Computed values

monoclinic SrRhBi [#11] by r2SCAN → density of states within about 0.2 eV of the Fermi level 0.440 states/eV per atom
Al2S3 [C2/m], (100) surface, 14.9 Å film by HSE06 → theoretical smallest direct gap 2.789 eV; vs experiment: bulk Al2S3 (P61): band gap = 4.1 eV
γ-Ge3N4 [Fd-3m] by PBEsol → volume 10.0 Å³ per atom
Heusler ZrNi$_{2}$Ga [#225], (110) surface, thickness t = 10.7 Å by r²SCAN+SOC → density of states within about 0.2 eV of the Fermi level 0.617 states/eV per atom
tetragonal UNi$_{2}$P$_{2}$ [#139] by r2SCAN → magnetic moment 0.50 μB per atom
orthorhombic Hf$_{5}$IrGa$_{2}$ [#69], Zr substituting for Hf (ZrHf) (6-fold site), 1 in every 20 substituted by PBEsol → substitution energy -0.09 eV
monoclinic WMo$_{3}$Se$_{7}$Te [#6], neutral H interstitial defect (H$_{\mathrm{i}}$), vs. pure elements, 24 atoms/cell by PBEsol (remark: doubtful: it includes the strain energy of another functional's geometry) → formation energy 0.70 eV
rhombohedral NaGeP [#160], neutral missing P atom (VP), vs. pure elements, 48 atoms/cell by PET-OMat-S (machine-learned potential) → formation energy 2.14 eV